Simulation summary

Calculations on the etch step (*Ge)(*GeH)2GeCl + Cl2(g) → (*GeH)2GeCl2 + *GeCl (Cl2 breaking the Ge-Ge back bond) on Ge(110), with one H on each top Ge atom (1.36 nm² cell) with RPBE//r2SCAN+rVV10 (remark: not checked against measurements) yield a reaction energy from the separated reactants to the product of -1.53 eV.
With r2SCAN+rVV10, we obtain for the reaction O-H* + Al(iPr)3 → O-Al(iPr)2* + C3H8 (first ligand exchange) on hydroxylated α-Al₂O₃(0001) surface bearing 15.3 bridging OH per nm² (1.37 nm² cell) (remark: the saddle covers only part of the step; charges from the smooth valence density) an effective Bader charge at the TS geometry of the H atom taking part in the reaction of 0.33 e, an effective Bader charge at the TS geometry of the Al atom taking part in the reaction of 2.31 e and an effective Bader charge at the TS geometry of the C atom taking part in the reaction of -0.40 e.
With rev-vdW-DF2//r2SCAN+rVV10, we obtain for the reaction 1/2 I2(g) → I(surface) on clean p(2×2)-reconstructed Si(100) surface with asymmetric (buckled) dimers after uptake of 1.7 I atoms/nm² (1.18 nm² cell) (remark: r2SCAN+rVV10 missed its lab check on metals) a mean reaction energy between zero coverage and this coverage of -1.86 eV.
Calculations on thermal ALD of TiSi on Si-terminated TiSi(210) (axes b < c < a) from Ti(CH3)2Cp2, then SiH4 (doses: 10 Pa for 2 s then 100 Pa for 10 s, with 5 s purges) with a mean-field microkinetic model on rev-vdW-DF2 (worse than guessing on published processes) (remark: this model missed its lab check; growth from the precursor alone may be false; the model has no sink for the precursor's carbon, so any that stays limits growth; no growth of TiSi, with solid SiC favoured; that may be false, as this functional puts deposition too far uphill) yield a net areal density of Si atoms added per cycle at 100 °C of 0.00 atoms/nm², a net areal density of Ti atoms added per cycle at 100 °C of 0.00 atoms/nm², a net areal density of Si atoms added per cycle at 200 °C of 0.00 atoms/nm², a net areal density of Ti atoms added per cycle at 200 °C of 0.00 atoms/nm², a net areal density of Si atoms added per cycle at 400 °C of 0.00 atoms/nm² and a net areal density of Ti atoms added per cycle at 400 °C of 0.00 atoms/nm².